{"compound": "Mo(110), with half a layer of O in threefold hollows (2×1)", "system": "Cl atom (in Cl4Mo; bonded to Mo, and to Mo of the surface) of reacted MoCl5 (split into Cl4Mo (on Mo and O) and Cl (on Mo)), coverage 0.89 per nm²", "method": "RPBE ΔSCF on r²SCAN+rVV10 geometries", "remark": "not checked against measurements; other products may be lower", "BE(Cl 2p3/2) + Φ(adsorbate-free surface) − BE(Cl 2p3/2, Cl bonded to H in HCl gas) [eV]": -3.79}
{"compound": "gas-phase reaction Hf(CH3)2Cp2 + Si(O)(OSiH3)3 → Hf(CH2)(CH3)Cp2 + Si(OH)(OSiH3)3", "system": "second reactant: a molecular model of a non-bridging oxygen, which is an Si-O radical; surface modeled: silica", "method": "PBE0-D3(BJ)//ωB97X-D3(BJ)", "remark": "not checked against measurements", "ΔH of reaction at 298 K [kJ/mol]": -100.9}
{"compound": "pristine TiN(100)", "system": "MoF6 adsorbed on a full inhibitor layer of 3-hexyne (bound by hexyne → C6H9* + ½ H2; 2.8 per nm²), A = 1.78 nm² per cell", "method": "r²SCAN+rVV10", "remark": "its electronic state is in doubt", "shortest adsorbate–surface F–Ti distance (F of the adsorbate, Ti of the surface) [angstrom]": 1.97, "Δz of the precursor's Mo from the undisturbed layer's top heavy atom, positive above it [angstrom]": -1.7, "net Bader charge on the adsorbed molecule [e]": -1.68}
{"compound": "gaseous MoCpMe2", "system": "name: (cyclopentadienyl)dimethylmolybdenum", "method": "r²SCAN-D4//ωB97X-D3(BJ)", "remark": "a ground state's spin is unsure", "E_elec(S = 1/2) − E_elec(S = 3/2) [eV]": 0.17}
{"compound": "InMe3 adsorbed on Si0.5Ge0.5(100)-(2×1), with one Cl on each dimer atom", "system": "coverage 0.82 per nm², intact", "method": "r²SCAN+rVV10", "remark": "partly dissociated, with a bond stretched by over 18%; one random arrangement of the alloy; at best metastable, as a reacted form is lower in r2SCAN+rVV10; a bond of the surface opens", "surface deformation energy [eV]": 1.98, "energy cost of distorting the adsorbate from its free geometry to its adsorbed geometry [eV]": 2.25, "interaction energy between the deformed adsorbate and the deformed surface [eV]": -4.80, "nonlocal dispersion contribution to the adsorption energy [eV]": -0.45}
{"compound": "diamond cubic Si", "space_group": "Fd-3m", "system": "Cu on Si's site, charge -2, spin 1/2, about Cs symmetry, nucleus: Si with 4 Si at 2.34 to 2.36 Å, 5.81 Å from the atom with the most spin", "method": "r²SCAN on HSE06 geometries", "remark": "the isotropic part lacks core polarization", "isotropic HFCC of ²⁹Si [MHz]": -15.3, "silicon-29 dipolar hyperfine coupling constant (A∥ − A_iso)/2 [MHz]": -2.51}
{"compound": "amorphous HfO₂ surface with an OH density of 6.7 nm⁻²", "system": "reaction O-[C4H12NSi]* + Hf(OtBu)4 → O-Hf(OtBu)3* + [C4H12NSi]OtBu (Hf(OtBu)4 = tetrakis(tert-butoxo)hafnium) at a full inhibitor layer of bis(dimethylamino)dimethylsilane (bound by SiMe2(NMe2)2 + H* → SiC4H12N* + C2H7N; 1.7 per nm²), 1.19 nm² surface unit cell, gas-phase pressure of 10 Pa", "method": "transition-state theory on rev-vdW-DF2//r²SCAN+rVV10", "remark": "not checked against measurements; crowded by its periodic images; from a constrained structure, not a true saddle; one patch of a glass that a learned potential made; the separated products may be too high; with estimated vibrations", "log10 of the site-normalized net reaction rate in s⁻¹ at 150 °C, with competing channels neglected": -25.0, "log10 of the site-normalized net reaction rate in s⁻¹ at 250 °C, with competing channels neglected": -21.0, "log10 of the site-normalized net reaction rate in s⁻¹ at 350 °C, with competing channels neglected": -18.3}
{"compound": "NbP", "space_group": "I4₁md, tetragonal", "system": "isolated 0.5 nm thick (100) slab, 3-atomic-layer-thick film", "method": "RPBE on rescaled r²SCAN geometries", "remark": "this method missed its lab check on elements' work functions", "work function Φ [eV]": 4.42}